Simulation summary

Q: What does r2SCAN+U shifted to the HSE06 gap give for Ni$_{2}$Ba$_{2}$RbF$_{9}$ (R3m)?
A: The static refractive index n(0) is 1.57, the electronic part of the relative permittivity (ε$_{el}$) is 2.46, the 589 nm refractive index is 1.58, the birefringence in the long-wavelength limit is 0.002, the birefringence at 589 nm is 0.002 and the Abbe's number is 79.

Q: What does r2SCAN+U shifted to the HSE06 gap give for WIn$_{2}$O$_{4}$ (P-3m1)?
A: The static refractive index n(0) is 2.25, the electronic part of the relative permittivity (ε$_{el}$) is 5.06, the 589 nm refractive index is 2.41, the birefringence in the long-wavelength limit is 0.131, the birefringence at 589 nm is 0.216 and the Abbe's number is 9.2.

Task: estimate the r2SCAN+rVV10 shifted to the HSE06 gap result for ZrSe2Br2 (C2/m).
Answer: static refractive index n(0) 2.47, electronic part of the relative permittivity (ε$_{el}$) 6.09, 589 nm refractive index 2.71, birefringence in the long-wavelength limit 0.209, birefringence at 589 nm 0.262 and direct absorption edge (α = 1 μm⁻¹) 2.36 eV

Q: What does r2SCAN+rVV10 shifted to the HSE06 gap give for In(NO$_{3}$)$_{3}$·5H$_{2}$O (C2/c)?
A: The static refractive index n(0) is 1.59, the electronic part of the relative permittivity (ε$_{el}$) is 2.52, the 589 nm refractive index is 1.61, the birefringence in the long-wavelength limit is 0.077, the birefringence at 589 nm is 0.083 and the Abbe's number is 47.